unsupported (001) nanosheet comprising 6 cationic layers of orthorhombic Pca21-ZrO2, polar direction c, strained -3% along both in-plane directions, no surface passivation, sides designated by the polarization of the bulk-truncated slab by r2SCAN+rVV10 (remark: this method missed its lab check; the film left that phase as it relaxed, and what it became depends on the search) -> deviation of the cation interplanar spacing d_1,2 from its bulk value (planes indexed from the surface with positive polarization charge) 2.9 %, deviation of the cation interplanar spacing d_2,3 from its bulk value (planes indexed from the surface with positive polarization charge) 2.0 %, deviation of the cation interplanar spacing d_3,4 from its bulk value (planes indexed from the surface with positive polarization charge) 1.6 %, deviation of the cation interplanar spacing d_4,5 from its bulk value (planes indexed from the surface with positive polarization charge) 2.0 %, deviation of the cation interplanar spacing d_5,6 from its bulk value (planes indexed from the surface with positive polarization charge) 2.9 %
unsupported (001) nanosheet comprising 6 cationic layers of orthorhombic Pca21-HfO2, c-axis polarization, 1×2 surface periodicity, positive face gaining and negative face losing 1 O²⁻ per 52 Å² by r2SCAN+rVV10 (remark: not checked against measurements) -> deviation of the cation interplanar spacing d_1,2 from its bulk value (planes indexed from the surface with positive polarization charge) 1.3 %, deviation of the cation interplanar spacing d_2,3 from its bulk value (planes indexed from the surface with positive polarization charge) -1.5 %, deviation of the cation interplanar spacing d_3,4 from its bulk value (planes indexed from the surface with positive polarization charge) -1.0 %, deviation of the cation interplanar spacing d_4,5 from its bulk value (planes indexed from the surface with positive polarization charge) 0.3 %, deviation of the cation interplanar spacing d_5,6 from its bulk value (planes indexed from the surface with positive polarization charge) 7.1 %
freestanding (100)-oriented monoclinic Hf0.5Zr0.5O2 (P21/c) thin film with a thickness of 5 cation layers, layered order with Hf and Zr each on every other plane, no surface passivation by r2SCAN+rVV10 (remark: this method missed its lab check) -> relative change in interlayer spacing from the bulk value for cation layers 1 and 2 (layer 1 at the face with the higher vacuum level) -2.2 %, relative change in interlayer spacing from the bulk value for cation layers 2 and 3 (layer 1 at the face with the higher vacuum level) 0.2 %, relative change in interlayer spacing from the bulk value for cation layers 3 and 4 (layer 1 at the face with the higher vacuum level) -1.6 %, relative change in interlayer spacing from the bulk value for cation layers 4 and 5 (layer 1 at the face with the higher vacuum level) -2.0 %
a free-standing (100) film of 4 cation layers cut from body-centred tetragonal (P42/mnm) GaN, indexed on a 5.5 × 5.5 × 3.2 Å cell, bare by r2SCAN+rVV10 (remark: this method missed its lab check) -> Δd_1,2/d_bulk (cation layers counted from the surface, average of both surfaces) -4.5 %, Δd_2,3/d_bulk (cation layers counted from the surface, average of both surfaces) -1.8 %